DFT results

Sc₂AlInN₄ in No. 65 was studied in GGA-PBEsol, where its total-energy difference E − E(ordered P2/m) equals -4.016 meV per atom. YSc₂N₃ in No. 12 was studied in GGA-PBE, where its total-energy difference E − E(ordered P2/m) equals -15.51 meV per atom. Within HSE03, Ge₃SiO₈ in No. 12 (remark: doubtful: it includes the strain energy of another functional's geometry) is found to have a total-energy difference E − E(ordered P2/m) of -3.245 meV per atom. Hf2TiNbN4 in Imma (Imma order with 62% unlike pairs) was studied in TPSS (remark: doubtful: it includes the strain energy of another functional's geometry), where its total-energy difference E − E(ordered P2/m) equals 14.90 meV per atom. Y2GaAlN4 in Cmmm was studied in GGA-PBEsol, where its total-energy difference E − E(ordered P2/m) equals 117.5 meV per atom. Within GGA-PBEsol, Sn₂GeSiO₈ in No. 6 is found to have a total-energy difference E − E(ordered P2/m) of 2.926 meV per atom. Within PET-OMAD-S+D3(BJ) (machine-learned potential), Sn2S3Se in Cm (Cm order) is found to have a total-energy difference E − E(ordered P2/m) of -0.435 meV per atom. Within PET-MAD-S 1.6 (machine-learned potential), Hf₂TaNbC₄ in No. 65 is found to have a total-energy difference E − E(ordered P2/m) of 14.51 meV per atom.